gaseous IrOCl3, name: trichlorooxoiridium
functional: r²SCAN-D4//ωB97X-D3(BJ)
remark: not checked against measurements
IP_vert: 9.58 eV
ionization energy (adiabatic): 9.56 eV
EA_vert: 2.68 eV

gaseous Ga(AsH3), name: (arsine)gallium
functional: B2GP-PLYP-D3(BJ)//ωB97X-D3(BJ)
remark: not checked against measurements
IP_vert: 5.44 eV
ionization energy (adiabatic): 5.35 eV
EA_vert: 0.20 eV
adiabatic electron affinity Eea: 0.34 eV
vertical detachment energy of the anion: 0.38 eV

gaseous HfH4, name: hafnium tetrahydride
functional: ωB97M-V//ωB97X-D3(BJ)
remark: not checked against measurements
IP_vert: 11.00 eV
AIE (cation rearranges): 8.96 eV
EA_vert: 0.31 eV
adiabatic electron affinity Eea: 0.50 eV
vertical detachment energy of the anion: 0.90 eV

gaseous GeH3(OMe), name: methoxygermane
functional: CCSD(T)//ωB97X-D3(BJ)
remark: not checked against measurements
IP_vert: 10.29 eV
ionization energy (adiabatic): 9.74 eV

gaseous Nb(SH)5, name: pentakis(sulfanyl)niobium
functional: r²SCAN-D4//ωB97X-D3(BJ)
remark: not checked against measurements
IP_vert: 8.73 eV
AIE (cation rearranges): 8.39 eV
EA_vert: 2.00 eV
adiabatic electron affinity Eea: 2.82 eV
vertical detachment energy of the anion: 3.16 eV

gaseous MoF, name: molybdenum monofluoride
functional: PBE0-D3(BJ)//ωB97X-D3(BJ)
remark: not checked against measurements
IP_vert: 8.11 eV
ionization energy (adiabatic): 8.05 eV
EA_vert: 0.64 eV

gaseous SnMe2, name: dimethyltin
functional: r²SCAN-D4//ωB97X-D3(BJ)
remark: not checked against measurements
IP_vert: 7.86 eV
ionization energy (adiabatic): 7.56 eV
EA_vert: 0.78 eV
adiabatic electron affinity Eea: 0.88 eV
vertical detachment energy of the anion: 0.88 eV

gaseous CH3F, name: fluoromethane
functional: r²SCAN-D4//ωB97X-D3(BJ)
remark: this method's mean absolute error is over its lab check's limit
IP_vert: 12.81 eV